Computed values

Crystal; Case; Method; Remark; Mean optical permittivity
polar orthorhombic (Pca21) HfO2 with Al on 12.5% of the cation sites and Nb on 12.5% of the cation sites; stress-free, one quasi-random Hf24Al4Nb4O64 cell; DFT (PBEsol); not checked against measurements; 5.19
tetragonal (P42/nmc) HfO2 with Lu on 12.5% of the cation sites and compensating vacancies on 3.12% of the O sites; stress-free, one quasi-random Hf28Lu4O62 cell; DFT-LDA; not checked against measurements; 5.10
P42/nmc-phase HfO2 with 3.12% Sn cation substitution and uncompensated vacancies on 3.12% of the O sites; zero external stress, random alloy modelled by one Hf31SnO62 SQS; hybrid DFT (HSE06); "not checked against measurements; the tetragonal cell is distorted, and is tetragonal only on average; the cell is held, and may deform if free"; 4.66
yttrium–titanium co-doped tetragonal HfO2 (P42/nmc), on 12.5% and 6.25% of cation sites respectively, with 3.12% of O sites vacant as compensation; zero external stress, random alloy modelled by one Hf26Y4Ti2O62 SQS; DFT (r2SCAN); "not checked against measurements; the tetragonal cell is distorted, and is tetragonal only on average"; 4.70